Task: estimate the HSE06-D3(BJ)//r2SCAN+rVV10 result for the reaction Cl* + H* → HCl(g) (recombinative desorption) at neighbouring atoms of two dimers in one row (Si-Cl and Si-H) on otherwise H-covered Si(001)-2×1, calculated in a cell of four dimers (1.18 nm² cell) (remark: r2SCAN+rVV10 missed its lab check on barriers; a lower path may exist; the saddle may be that of another motion).
Answer: activation energy 3.07 eV, reverse barrier height with respect to the products in their adsorbed state 0.01 eV and overall kinetic barrier for reaction and desorption (largest cumulative climb between any state and a later one) 3.15 eV

Task: estimate the HSE06 result for the point defect Rh_{W} in 2H-WSe2.
Answer: most positive stable charge 1 e

Q: What does PBEsol give for Al vacancy in Al3Y (P63/mmc) (remark: the same calculation in r2SCAN missed its lab check on diffusion in compounds)?
A: The E_m in the basal plane is 1.85 eV, the activation energy for diffusion in the basal plane (formation + migration), stoichiometric crystal at 300 °C is 3.45 eV, the c-axis migration barrier is 0.83 eV and the E_a of diffusion along [001], formation energy included, stoichiometric material at 300 °C is 2.43 eV.

Task: estimate the r2SCAN+rVV10 result for wurtzite AlN with Lu on 16.7% of the cation sites ((0001) film at 0% biaxial strain, one quasi-random Al40Lu8N48 cell, uniform polarization reversal through the layered hexagonal structure) (remark: not checked against measurements).
Answer: polarization reversal barrier 381.4 meV per formula unit, ΔE(reversed − initial), same dopant site occupancy 3.0 meV per formula unit and half the switched polarization along c 121.9 μC/cm2

Task: estimate the ωB97X-D3(BJ) result for the first-order saddle point on the gas-phase protolysis pathway from SiH4 + HCl to SiH3Cl + H2 (singlet path).
Answer: distance between the Si and H atoms of the bond being broken 1.71 Å, order of the breaking silicon-hydrogen bond from Mayer analysis 0.41, distance between the H and Cl atoms of the bond being broken 1.73 Å, order of the breaking hydrogen-chlorine bond from Mayer analysis 0.27, incipient Si–Cl bond distance 2.50 Å and Mayer bond order of the developing silicon–chlorine bond 0.56

Q: What does HSE06 give for Li on Zr's site in monoclinic ZrO2 (P21/c) (net spin 1 μB at charge -2 and 0 μB at charge -3) (remark: one charge is never the lowest (negative U))?
A: The (2−/3−) thermodynamic transition level above the valence band edge is 1.32 eV and the (2−/3−) thermodynamic transition level below the conduction band edge is 3.97 eV.

Q: What does r2SCAN+rVV10 give for Hf0.5Zr0.5O2 (Pca2₁) doped with Si at 6.25% of the cation sublattice ((111) film at -1% biaxial strain, one quasi-random Hf15Zr15Si2O64 cell)?
A: The mean Si charge state from Bader partitioning, positive for electron loss is 3.30 e, the mean Hf charge state from Bader partitioning, positive for electron loss is 2.73 e, the mean Zr charge state from Bader partitioning, positive for electron loss is 2.69 e and the mean O charge state from Bader partitioning, positive for electron loss is -1.37 e.

Task: estimate the B2GP-PLYP-D3(BJ)//ωB97X-D3(BJ) result for gaseous Zr(OH)2 (name: dihydroxozirconium) (remark: not checked against measurements; a ground state's spin is unsure; not a one-electron transition, so may not be a spectrum's first strong band).
Answer: ionisation energy (vertical) 6.42 eV

Q: What does HISS give for substitutional N at the O site in a-InGaZnO with In:Ga:Zn = 2:3:1 (at an O site originally bonded to Ga at 1.83 Å, Ga at 1.87 Å, In at 2.16 Å, Fermi level at the conduction band minimum, against ½N2 and ½O2) (remark: a learned potential made the glass; not checked against measurements, and a related check on crystals missed; one site in one model)?
A: The energy required to form the defect in charge state +1 is 6.64 eV and the energy required to form the defect in charge state -1 is 3.50 eV.

Q: What does scalar-relativistic MP2 give for an isolated system of one neutral nickel atom and one neutral thallium atom (lowest electronic state found, relative to the separate atoms) (remark: not checked against measurements; lacks spin-orbit coupling, which matters here; less sure, as one determinant describes the pair poorly)?
A: The V(r = 1.5 Å) is 19.68 eV.

Q: What does rev-vdW-DF2 give for the band of the O-H stretch of OH bonded to three Mg (6 modes per cell) at the reacting site before the step O-H* + HfCl4 → O-HfCl3* + HCl on hydroxylated MgO(111), with 13.1 bridging OH per nm² (0.9 nm² cell) (remark: such values missed their lab check in r2SCAN+rVV10)?
A: The harmonic vibrational frequency (intensity-weighted average) is 3778 1/cm.

Task: estimate the HSE06 ΔSCF on r2SCAN+rVV10 geometries result for a Cl atom (in ClH2Si; bonded to Si) of the adsorbed product of the step N-H* + SiH2Cl2 → N-SiH2Cl* + HCl on (0001)-oriented β-Si3N4 with surface concentrations of 6.0 × 10¹⁴ NH2/cm² and 6.0 × 10¹⁴ NH/cm² (coverage 0.67 per nm²) (remark: not checked against measurements; the product may have lower forms).
Answer: Cl 2p3/2 BE shift (reference: Cl attached to Si in SiH2Cl2 vapor) -2.41 eV

Q: What does ωB97M-V/C-PCM//B3LYP-D4 give for the aqueous cleavage of the Si-Si bond of SiH2(OH)-SiH2SiH3 (a cluster model of silicon) by water (3 further explicit waters, in pure water, direct path with no adduct) (remark: this method missed its lab check)?
A: The Gibbs free energy of the reactant complex relative to the separated reactants at 25 °C is 16.1 kJ mol⁻¹, the ΔG‡ relative to separated reactants at 25 °C (TS1: Si–O forming, Si–Si breaking, H transfer) is 102.3 kJ mol⁻¹, the Gibbs free energy of the intermediate (bond cleaved, new group on the central atom) relative to the separated reactants at 25 °C is 79.5 kJ mol⁻¹, the ΔG(TS2, 2 H transfers) vs. separated reactants at 25 °C is 82.5 kJ mol⁻¹ and the ΔG(separated reactants → product complex) at 25 °C is -86.1 kJ mol⁻¹.

Task: estimate the r2SCAN-D4//rev-vdW-DF2 result for solid W(C3H5N)(MeCN)Cl4 (C3H5N has SMILES C=CC[N-2]) (molecular crystal, space group P21, 2 formula units per primitive cell, an ordered model of a disordered crystal) (remark: the same calculation in rev-vdW-DF2 missed its lab check on differences between like compounds; a free molecule has an imaginary mode).
Answer: ΔE_sub (static, no vibrations) 131.4 kJ mol⁻¹, latent heat of sublimation at 298 K 127.2 kJ mol⁻¹ and dispersion component (D4) of the static energy of sublimation 60.8 kJ mol⁻¹

Task: estimate the r2SCAN+rVV10 result for a Pca2_1 HfO2 (010) slab in vacuum (6 cation layers) (polar axis c, with 1 × (O replaced by 2 Cl) on each face per 26 Å² cell) (remark: not checked against measurements).
Answer: mean cation q_Bader (cation layer 1 from the surface, two-face average) 2.56 e, mean cation q_Bader (cation layer 2 from the surface, two-face average) 2.66 e and mean cation q_Bader (cation layer 3 from the surface, two-face average) 2.66 e

Q: What does PBEsol ΔSCF on r2SCAN geometries give for the Hf_{Si}-O_{i} associate in α-quartz SiO2 (charge 0, atom: O with 1 O at 1.54 Å, 1 Hf at 2.05 Å and 1 Si at 2.08 Å, part of the defect) (remark: such values missed their lab check; less sure, as charge may have moved towards the hole)?
A: The O 1s BE shift vs. pristine crystal is 0.44 eV.

Task: estimate the RPBE result for P substituting for Sc at the Σ11 (113)[1-10] symmetric tilt grain boundary in L12 Al3Sc (one solute atom per 1.11 nm²) (remark: not checked against measurements).
Answer: Rice-Wang embrittlement energy per solute atom, signed negative for embrittlers and positive for cohesion enhancers, solute at its lowest-energy site on either fracture surface -0.92 eV

Q: What does optB88-vdW//r2SCAN+rVV10 give for bis(cyclopentadienyl)cobalt adsorbed on a full inhibitor layer of acetic acid (bound by AcOH → C2H3O2* + ½ H2; 6.7 per nm²), less one molecule per cell, on bare (111) face of copper (1.48 nm² cell) (remark: not checked against measurements)?
A: The molecular ΔE_ads (negative for binding) is -0.96 eV.

Q: What does one-shot HSE06 on r2SCAN+rVV10 orbitals and geometries give for a Wulff-shaped particle of brookite (Pbca) TiO2 (with water at a chemical potential of -1.5 eV from a free molecule's energy at 0 K, from bulk and surface energies alone) (remark: the same calculation in r2SCAN+rVV10 missed its lab check; probably wrong, as the bulk phases come out in the wrong order)?
A: The equivalent sphere diameter above which it is more stable than the rutile (P42/mnm) phase (at that phase's density) is 3.7 nm.

Task: estimate the HSE06 result for the O_{C}-V_{Si} associate in 4H-SiC (4H polytype, charge -1, spin 1/2, on the hexagonal site of C and the quasi-cubic site of Si, about C1 symmetry, nucleus: C with 3 Si at 1.83 to 1.84 Å, with the most spin).
Answer: principal ¹³C hyperfine coupling constant of smallest magnitude 61.9 MHz, middle principal component of the carbon-13 HFC tensor (ordered by magnitude) 62.1 MHz, largest-magnitude principal value of the ¹³C hyperfine tensor 238 MHz and core contribution to A_iso(¹³C) -66.9 MHz

Task: estimate the LC-ωPBE-D3(BJ)/SMD//B3LYP-D4 result for the attack of H3PO4(aq) that breaks the Si–N bond of Si(OH)3-NHSiF3 (a cluster representing silicon nitride) (3 further explicit waters, etchant at 1 mol/L, an alternative to the lowest path found, associative path) (remark: this method missed its lab check; ωB97M-V's Si-N barriers are far below those from measured etch rates).
Answer: free energy of activation ΔG_act (25 °C, max. rise from reactants or any prior minimum) 62.9 kJ mol⁻¹

Task: estimate the RPBE result for Al solute at the (10-12)[1-210] symmetrical tilt grain boundary in hcp Ru (one solute atom per 0.69 nm²) (remark: the same calculation in r2SCAN missed its lab check).
Answer: E_seg at the most favorable segregation site, relative to a substitutional site in bulk Ru (negative if bound) -0.54 eV

Q: What does r²SCAN give for an O atom (bonded to 2 Ga and 1 Zn; 3.76 Å from the defect) at an O vacancy (charge +2; the missing O was bonded to 2 Ga and 2 Zn; nearest metals Ga at 2.2 Å, Ga at 2.4 Å, Zn at 2.5 Å, Zn at 2.7 Å and Ga at 3.0 Å) in amorphous oxide of Ga and Zn in the atomic ratio 5:1 (remark: not checked against measurements; a learned potential made the glass; includes a lasting rearrangement of the glass; without the cell's charged background, about 0.2 eV higher per unit of positive charge; with the core hole its sign may differ)?
A: The O 1s XPS binding energy shift (initial-state approximation) referenced to the mean of all O sites in the defect-free film is -0.60 eV and the initial-state chemical shift of the O 1s XPS binding energy from the same atom's defect-free value is 0.13 eV.

Q: What does rev-vdW-DF2 give for the reaction Pt(MeCp)* → Pt* + (MeCp)* on Si-terminated PtSi(011) (axes b < a < c) (remark: this method puts whole depositions too far uphill)?
A: The reaction energy at infinite separation of the adsorbed species is 0.35 eV.

Q: What does a mean-field microkinetic model on RPBE//rev-vdW-DF2 (worse than guessing on published processes) give for thermal AB-cycle ALD of CoSi (A = Co(CO)3(NO), B = SiH3CH3) on Co/Si-terminated CoSi(100) (doses: 10 Pa for 2 s then 100 Pa for 10 s, with 5 s purges) (remark: this model missed its lab check; growth from the precursor alone may be false; the model has no sink for the precursor's carbon, so any that stays limits growth; saturation is unsure, as dense layers rebuild the surface; no growth of CoSi, with solid C favoured; that may be false, as this functional puts deposition too far uphill; not yet steady)?
A: The net Co atom uptake per ALD cycle at 100 °C is 0.032 atoms/nm², the net Si atom uptake per ALD cycle at 100 °C is 0.065 atoms/nm², the net Co atom uptake per ALD cycle at 200 °C is 0.045 atoms/nm² and the net Si atom uptake per ALD cycle at 200 °C is 0.089 atoms/nm².

Task: estimate the r2SCAN+rVV10//rev-vdW-DF2 result for the reaction MoO(CH3)Cl2* → Mo(CH3)Cl2* + O* on Mo(110) (remark: the same calculation in rev-vdW-DF2 missed its lab check; a bond is so stretched that an adsorbate may be little more than its pieces; an earlier saddle may be higher; further bonds break past the saddle).
Answer: forward barrier E_a,fwd, referenced to the adsorbed reactant 0.03 eV

Q: What does r2SCAN+rVV10 on rescaled r2SCAN geometries give for the point defect I_{i} in Rh (#225) (most stable site, I taken from I2 gas) (remark: not checked against measurements; the small cell strains the interstitial, raising its energy)?
A: The energy of solution ΔE_sol (ZPE not included) is 8.45 eV and the solution energy including r2SCAN zero-point energy is 8.49 eV.

Task: estimate the HSE06 + a hydrogenic model with r2SCAN's band mass result for the point defect Au_{i} in zinc-blende InP (#216) (remark: a lower state may be missing; spin-orbit coupling matters here, and is left out; less sure for a partly filled d or f shell; this method missed its lab check).
Answer: (+/0) thermodynamic transition level above the valence band edge 1.42 eV and (+/0) thermodynamic transition level below the conduction band edge 0.00 eV

Q: What does DD-PBE0 give for O interstitial in amorphous In-Ga-Zn-O (In:Ga:Zn = 1:4:1) (at a site where it rests at charge 0 as a peroxide ion, with O bonded to Ga at 1.92 Å, Ga at 1.95 Å, and O bonded to Ga at 2.03 Å, Zn at 2.06 Å, Fermi level at the conduction band minimum, against ½O2) (remark: a learned potential made the glass; not checked against measurements, and a related check on crystals missed; a single hole may be bound too weakly; one site in one model)?
A: The energy required to form the defect in charge state -1 is -0.40 eV.

Q: What does rev-vdW-DF2 on r2SCAN+rVV10 geometries give for the reaction Si-CH3 + HCl → Si-Cl + CH4 of one molecule with one Si-CH3 bond in OSG network (SiCOH) of composition Si22C22O33H66 with as many CH3 groups as silicon atoms (at one 1.85 Å bond picked for a low product, with the attacked Si bonded to 2 O and 2 C, and the leaving C to 3 H and 1 Si at angles of 110°, 111° and 112° to the bond) (remark: not checked against measurements; the glass is a bond-switching model)?
A: The pre-reaction complex (PRC) formation energy from the free gas molecule and the empty glass host is 0.15 eV.

Q: What does r2SCAN+rVV10 give for ferroelectric ZrO2 (space group Pca2_1) doped with yttrium at 12.5% of the cation sites in clusters of neighboring atoms and compensated by vacancies at 3.12% of the oxygen sites (stress-free, Zr28Y4O62 cell, uniform polarization reversal with oxygen crossing the cation planes, through Pbcm) (remark: this method missed its lab check; the polar phase is strongly distorted; real films switch at far lower fields)?
A: The forward-switching intrinsic E_c, from the steepest gradient of the energy–polarization path is 17.7 MV/cm and the E_c (intrinsic, max. path slope, backward) is 29.0 MV/cm.

Q: What does PBEsol give for interstitial O in a stack of orthorhombic Hf0.5Zr0.5O2 between TiN(111) electrodes with 5.6 more O per nm² (2.6 Å inside the electrode from interface 1, 6.3×10¹³ per cm²) (remark: one site in one model; the oxide holds a little charge at the Fermi level; only its sign was checked against measurements)?
A: The change in the barrier to electrons at the gate electrode (positive when the effective work function goes up) is 0.02 eV.